DFT results

a free-standing (100) film of 6 cation layers cut from cubic (fluorite, Fm-3m) CeO2, with 1 NH3 taken up on each face per 29 Å² cell / r²SCAN+rVV10 (remark: the same calculation in HSE06 missed its lab check; sensitive to the arrangement of H; the k-mesh can miss a band edge) / bulk-referenced ionization potential (average of the two surfaces) 6.38 eV
free-standing HfO2 slab (parent phase: monoclinic P21/c, orientation: (011), cation layers: 8), with 3 HCl taken up on each face per 37 Å² cell / one-shot HSE06 on r²SCAN+rVV10 orbitals and geometries (remark: not checked against measurements; some molecules are loosely bound and turn easily; sensitive to the arrangement of H; the k-mesh can miss a band edge) / average ionization potential of the two surfaces 8.92 eV / EA (average of both surfaces) 3.66 eV / calculated band gap Eg (counting any surface states) 5.26 eV
free-standing Hf0.5Zr0.5O2 slab (parent phase: monoclinic P21/c, orientation: (-111), cation layers: 5), Hf and Zr in alternate planes, bare / one-shot HSE06 on r²SCAN+rVV10 orbitals and geometries (remark: this method missed its lab check; the k-mesh can miss a band edge) / bulk-referenced ionization potential (average of the two surfaces) 7.94 eV
vacuum-separated ZrO2 (100) slab containing 6 cation planes and constructed from the non-centrosymmetric orthorhombic structure (space group Pca2_1), polar axis c, 1×2 cell, bare / HSE06 on r²SCAN+rVV10 geometries (remark: this method missed its lab check; the k-mesh can miss a band edge) / bulk-referenced ionization potential (average of the two surfaces) 8.53 eV
theta-Al2O3 (001) slab model (space group C2/m, 6 cation layers, no substrate), indexed on a 11.8 × 2.9 × 5.6 Å cell, 2×1 cell, with 5 H2O taken up on each face per 34 Å² cell / one-shot HSE06 on r²SCAN+rVV10 orbitals and geometries (remark: not checked against measurements; some molecules are loosely bound and turn easily; sensitive to the arrangement of H; the k-mesh can miss a band edge) / average ionization potential of the two surfaces 7.29 eV / EA (average of both surfaces) 0.81 eV / calculated band gap Eg (counting any surface states) 6.47 eV
unsupported w-GaN(0001) film (P6_3mc, 10 cation layers), 2×2 cell, with 3 × (OH⁻ added on the positive face and H⁺ added on the negative face) per 35 Å² cell / one-shot HSE06 on r²SCAN+rVV10 orbitals and geometries (remark: not checked against measurements; sensitive to the arrangement of H; the k-mesh can miss a band edge) / ionization energy I at the face with positive polarization charge 7.49 eV / E_vac − E_VBM at the negative polar surface 4.41 eV / χ (P⁺ surface) 4.65 eV / depth of the conduction band minimum below the vacuum level of the negative polar face 1.57 eV / calculated band gap Eg (counting any surface states) 2.85 eV
substrate-free film of 9 cation planes cut parallel to (110) from a halite-type ZnO crystal (Fm-3m), bare / HSE06 on r²SCAN+rVV10 geometries (remark: not checked against measurements; the k-mesh can miss a band edge) / average ionization potential of the two surfaces 5.81 eV / EA (average of both surfaces) 4.20 eV / calculated band gap Eg (counting any surface states) 1.61 eV
free-standing TiO2 in the rutile structure (P42/mnm, (100) slab, thickness = 6 cation layers), bare / one-shot HSE06 on r²SCAN+rVV10 orbitals and geometries (remark: this method missed its lab check; the k-mesh can miss a band edge) / bulk-referenced ionization potential (average of the two surfaces) 8.37 eV
freestanding 6-cation-layer (100) slab cleaved from bulk C2/m β-Ga2O3, indexed on a 12.2 × 3.0 × 5.8 Å cell, 2×1 cell, bare / one-shot HSE06 on r²SCAN+rVV10 orbitals and geometries (remark: this method missed its lab check; the k-mesh can miss a band edge) / bulk-referenced ionization potential (average of the two surfaces) 8.17 eV
vacuum-separated HfO2 (001) slab containing 6 cation planes and constructed from the non-centrosymmetric orthorhombic structure (space group Pca2_1), polar axis c, 1×2 cell, with 2 × (OH⁻ added on the positive face and H⁺ added on the negative face), doped with 2 Al for Hf and 1 O vacancy per 52 Å² cell, dopants in the outermost cation layer at the polarization's negative face / r²SCAN+rVV10 (remark: not checked against measurements; sensitive to the arrangement of H; the k-mesh can miss a band edge) / ionization energy I at the face with positive polarization charge 6.90 eV / E_vac − E_VBM at the negative polar surface 6.11 eV / χ (P⁺ surface) 2.38 eV / depth of the conduction band minimum below the vacuum level of the negative polar face 1.59 eV / calculated band gap Eg (counting any surface states) 4.52 eV
vacuum-separated Hf0.5Zr0.5O2 (001) slab containing 6 cation planes and constructed from the non-centrosymmetric orthorhombic structure (space group Pca2_1), polar axis c, Hf and Zr in alternate planes, 1×2 cell, with 2 × (OH⁻ added on the positive face and H⁺ added on the negative face), doped with 2 Gd for Hf and 1 O vacancy per 53 Å² cell, dopants in the outermost cation layer at the polarization's negative face / one-shot HSE06 on r²SCAN+rVV10 orbitals and geometries (remark: not checked against measurements; sensitive to the arrangement of H; the k-mesh can miss a band edge; 4f levels left out) / ionization energy I at the face with positive polarization charge 7.51 eV / E_vac − E_VBM at the negative polar surface 6.99 eV / χ (P⁺ surface) 2.19 eV / depth of the conduction band minimum below the vacuum level of the negative polar face 1.66 eV / calculated band gap Eg (counting any surface states) 5.32 eV